Calculated properties

Within PBEsol, ordered CdSe<sub>0.6</sub>Te<sub>0.4</sub> (Imm2, no. 44) ((010) biaxial strain, ε = -1.6%) is found to have a strain-induced change in total energy of 3.486 meV/atom and a mean in-plane stress σ<sub>∥</sub> (positive = tensile) of -1.143 GPa. Within r2SCAN-L, BeO (P42/mnm) (+0.5% uniaxial strain along [001]) is found to have a strain-induced change in total energy of 0.161 meV/atom and a σ<sub>uniaxial</sub> (tensile > 0) of 2.073 GPa. Nb<sub>2</sub>CrMn (Fm-3m, no. 225) (uniaxial strain ε = -2% along [001]) was studied in PET-OMat-S (machine-learned potential), where its strain-induced change in total energy equals 5.380 meV/atom and its σ<sub>uniaxial</sub> (tensile > 0) equals -5.927 GPa. Within PET-OMat-S+D3(BJ) (machine-learned potential), Ba2Mg2SeS3 (Pmm2) (+1% uniaxial strain along [001]) is found to have a strain-induced change in total energy of 0.679 meV/atom and a σ<sub>uniaxial</sub> (tensile > 0) of 0.821 GPa. Within r²SCAN, AlBAs<sub>2</sub> (R3m, no. 160) (uniaxial [1-100] strain of -3%, laterally clamped) is found to have a strain-induced change in total energy of 9.499 meV/atom and a σ<sub>uniaxial</sub> (tensile > 0) of -5.663 GPa. ferroelectric lithium niobate (R3c, no. 161) ((0001) biaxial strain, ε = +0.5%) was studied in PBEsol, where its strain-induced change in total energy equals 0.222 meV/atom and its mean in-plane stress σ<sub>∥</sub> (positive = tensile) equals 1.076 GPa. Within vdW-DF2, CdHOBr (P63mc) (+1.5% biaxial strain in the (0001) plane) is found to have a strain-induced change in total energy of 1.918 meV/atom and a mean in-plane stress σ<sub>∥</sub> (positive = tensile) of 1.191 GPa. Within PBEsol, MgZn<sub>2</sub>O<sub>3</sub> (I4/mmm, no. 139) ((001) biaxial strain, ε = -0.8%) is found to have a strain-induced change in total energy of 1.157 meV/atom and a mean in-plane stress σ<sub>∥</sub> (positive = tensile) of -2.217 GPa.